When Cs$_2$SbCl$_7$ (Fm$\bar{3}$m, cubic) is calculated with r2SCAN+rVV10, the valence-band separation E$_{v1}$ − E$_{v2}$ is 0.00 eV.
We ran r2SCAN on NaLiMgSi (F$\bar{4}$3m, cubic) and found that its valence-band separation E$_{v1}$ − E$_{v2}$ is 0.00 eV.
When C18H14BrN3O2 (P-1) is calculated with r2SCAN+rVV10, the valence-band separation E$_{v1}$ − E$_{v2}$ is 0.27 eV.
We ran r2SCAN on LaP$_3$O$_9$ (C222$_1$, orthorhombic) and found that its valence-band separation E$_{v1}$ − E$_{v2}$ is 0.00 eV.
When C$_{24}$H$_{30}$B$_2$N$_2$O$_2$ (P$\bar{1}$, triclinic) is calculated with r2SCAN+rVV10, the valence-band separation E$_{v1}$ − E$_{v2}$ is 0.89 eV.
We ran r2SCAN on SrBiO2Br (Cmcm) and found that its valence-band separation E$_{v1}$ − E$_{v2}$ is 0.45 eV.
We ran r2SCAN on YCuSnS3 (P21/m) and found that its valence-band separation E$_{v1}$ − E$_{v2}$ is 0.07 eV.
We ran r2SCAN+rVV10 on C17H15NS (P21) and found that its valence-band separation E$_{v1}$ − E$_{v2}$ is 0.03 eV.
When LiTmIn$_2$Cl$_6$ (P2$_1$/c, monoclinic) is calculated with r2SCAN+rVV10, the valence-band separation E$_{v1}$ − E$_{v2}$ is 0.00 eV.
We ran r2SCAN on RaPb3O4 (P-62c) and found that its valence-band separation E$_{v1}$ − E$_{v2}$ is 0.00 eV.
We ran r2SCAN+rVV10 on C15H17N3O5 (P21) and found that its valence-band separation E$_{v1}$ − E$_{v2}$ is 0.00 eV.
When C$_2$H$_8$N$_5$O$_3$P (P2$_1$/c, monoclinic) is calculated with r2SCAN+rVV10, the valence-band separation E$_{v1}$ − E$_{v2}$ is 0.00 eV.
When Na$_2$Ga$_2$O$_2$SeS (Pm, monoclinic) is calculated with r2SCAN, the valence-band separation E$_{v1}$ − E$_{v2}$ is 0.16 eV.
We ran r2SCAN on Zn3(PO4)2 (P21/c) and found that its valence-band separation E$_{v1}$ − E$_{v2}$ is 0.34 eV.
We ran r2SCAN+rVV10 on LiPbI$_3$ (P2$_1$/m, monoclinic) and found that its valence-band separation E$_{v1}$ − E$_{v2}$ is 0.00 eV.
When P$_4$O$_7$Se (P$\bar{1}$, triclinic) is calculated with r2SCAN+rVV10, the valence-band separation E$_{v1}$ − E$_{v2}$ is 0.01 eV.
We ran r2SCAN on LaAg2BiO2Se2 (P4mm) and found that its valence-band separation E$_{v1}$ − E$_{v2}$ is 0.00 eV.
We ran r2SCAN on Al$_2$O$_3$ (P2$_1$/m, monoclinic) and found that its valence-band separation E$_{v1}$ − E$_{v2}$ is 0.19 eV.
We ran r2SCAN on SrAg$_2$Se$_2$ (R$\bar{3}$m, rhombohedral) and found that its valence-band separation E$_{v1}$ − E$_{v2}$ is 0.00 eV.
We ran r2SCAN on Mg3MoO6 (R-3) and found that its valence-band separation E$_{v1}$ − E$_{v2}$ is 0.12 eV.
When Cs2HfBr4F2 (I4/mmm) is calculated with r2SCAN+rVV10, the valence-band separation E$_{v1}$ − E$_{v2}$ is 0.23 eV.
We ran r2SCAN+rVV10 on C$_{17}$H$_{14}$ClNO (P2$_1$, monoclinic) and found that its valence-band separation E$_{v1}$ − E$_{v2}$ is 0.00 eV.
We ran r2SCAN on Ag3AsS4 (I-42m) and found that its valence-band separation E$_{v1}$ − E$_{v2}$ is 0.00 eV.
We ran r2SCAN+rVV10 on In2Te3 (P61) and found that its valence-band separation E$_{v1}$ − E$_{v2}$ is 0.00 eV.
When LiBSe$_2$ (I$\bar{4}$2d, tetragonal) is calculated with r2SCAN, the valence-band separation E$_{v1}$ − E$_{v2}$ is 0.64 eV.
When Sr$_3$GaN$_3$ (R3m, rhombohedral) is calculated with r2SCAN, the valence-band separation E$_{v1}$ − E$_{v2}$ is 0.00 eV.
When Rb$_2$TlCd$_2$Br$_7$ (I4/mmm, tetragonal) is calculated with r2SCAN+rVV10, the valence-band separation E$_{v1}$ − E$_{v2}$ is 0.00 eV.
We ran r2SCAN on Cs$_2$MnGaH$_6$ (P$\bar{3}$m1, trigonal) and found that its valence-band separation E$_{v1}$ − E$_{v2}$ is 0.00 eV.
When Ag$_2$PoI$_4$ (I4/m, tetragonal) is calculated with r2SCAN+rVV10, the valence-band separation E$_{v1}$ − E$_{v2}$ is 0.47 eV.
When C7H12N6 (P-1) is calculated with r2SCAN+rVV10, the valence-band separation E$_{v1}$ − E$_{v2}$ is 0.11 eV.
We ran r2SCAN on KBS2 (R-3c) and found that its valence-band separation E$_{v1}$ − E$_{v2}$ is 0.12 eV.
We ran r2SCAN on K3NiH5 (P4/mbm) and found that its valence-band separation E$_{v1}$ − E$_{v2}$ is 0.00 eV.